Calculated properties

pristine W(110), reaction MoOF4 → MoOF3* + F* at a full inhibitor layer of acetic acid (bound by AcOH → C2H3O2* + ½ H2; 7.4 per nm²), in-plane cell area 1.48 nm², pressure of the gas 10 Pa by transition-state theory on r2SCAN+rVV10 (remark: not checked against measurements; an unconfirmed saddle; each molecule is taken to wait as the bound ion; its electronic state is in doubt; the adsorbed precursor is ionized, so this holds only at about one per cell; the inhibitors move aside, over an unknown barrier; the product can fall back, so it assumes a further step that takes 1 s; the top may be a constrained point on the way into the layer; with estimated vibrations) -> base-10 logarithm of the per-site net rate in s⁻¹ at 250 °C, assuming no competing reactions -8.7, base-10 logarithm of the per-site net rate in s⁻¹ at 400 °C, assuming no competing reactions -8.2, base-10 logarithm of the per-site net rate in s⁻¹ at 550 °C, assuming no competing reactions -9.1
pristine Co(0001), reaction Ru(tmm)(CO)3 → C7H5O3Ru* + H* (by C-H scission; Ru(tmm)(CO)3 = tricarbonyl(trimethylenemethane)ruthenium) at a full inhibitor layer of butanethiol (bound by BuSH → C4H9S* + ½ H2; 6.1 per nm²), in-plane cell area 1.47 nm², pressure of the gas 10 Pa by transition-state theory on r2SCAN+rVV10 (remark: not checked against measurements; from a constrained structure, not a true saddle; the final products' energy is unknown; the inhibitors move aside, over an unknown barrier; the top may be a constrained point on the way into the layer; with estimated vibrations) -> base-10 logarithm of the per-site net rate in s⁻¹ at 150 °C, assuming no competing reactions -74.7, base-10 logarithm of the per-site net rate in s⁻¹ at 250 °C, assuming no competing reactions -60.7, base-10 logarithm of the per-site net rate in s⁻¹ at 350 °C, assuming no competing reactions -51.1
Sb-for-Si substitution at the (011) twin interface in MnP-type NiSi, one solute per 0.66 nm² of boundary area by PBEsol (remark: not checked against measurements) -> solute segregation energy to the energetically preferred site from a substitutional site in bulk NiSi (negative if bound) -0.21 eV
cubic ruthenium monoaluminide (space group Pm$\bar{3}$m, No. 221), no deviation from stoichiometry by RPBE + transition-state theory with r2SCAN vibrations (remark: the same calculation in r2SCAN missed its lab check on diffusion in compounds; uses lower magnetic states in which it wasn't relaxed; a lower path may exist) -> activation energy for net-transport (not tracer) diffusion of Al at 300 °C 4.51 eV, log10 D_Al (cm²/s) at 100 °C, net transport, not tracer -61.2, log10 D_Al (cm²/s) at 300 °C, net transport, not tracer -40.0, log10 D_Al (cm²/s) at 400 °C, net transport, not tracer -34.1
reaction Al(CH3CH(CH2)CH3)(acac)* → Al(acac)* + CH3CH(CH2)CH3* on Al-terminated θ-CuAl2(001), acac: acetylacetonate by rev-vdW-DF2 (remark: this method missed its lab check) -> forward activation barrier from the adsorbed reactant 1.42 eV
β-Si3N4 (space group P63/m), N on Si's site, charge -1, C1 symmetry by r2SCAN (remark: the defect has a further local mode, which wasn't calculated) -> average N–N bond length over 2 bonds to the defect N 1.352 angstrom, net spin magnetic moment 0 μB
CH$_4$ on fluorinated TiO$_2$(101) (anatase) carrying 5.2 terminal F and 5.2 bridging F per square nanometre, undissociated, 0.86 molecules/nm² by RPBE-D3//r2SCAN+rVV10 (remark: not checked against measurements) -> adsorption energy (negative if bound) -0.14 eV
diamond cubic elemental silicon, Ag$_\text{Si}$ center, minimum-energy configuration at every charge state by HSE06 (remark: a charge isn't stable at this strain) -> ΔE$_{form}$ at ε$_{vol}$ = -1.5% (hydrostatic), q = -2, E$_F$ at VBM 39 meV, E$_f$(ε) − E$_f$(0) for charge state q = -2 with E$_F$ at the VBM, biaxial strain ε = -2% in the (001) plane, most favorable orientation -231 meV, E$_f$(ε) − E$_f$(0) for charge state q = -2 with E$_F$ at the VBM, biaxial strain ε = +2% in the (001) plane, most favorable orientation -571 meV, E$_{form}$(ε = +1%) − E$_{form}$(ε = 0), uniaxial σ ∥ [110], q = -2, E$_F$ = E$_V$, lowest-energy orientation -133 meV